DFT results

According to hybrid DFT (HSE06), GdGeO (C2/m) (in the unit cell of GdSiO) has a largest spin moment on one atom of 6.933 μB.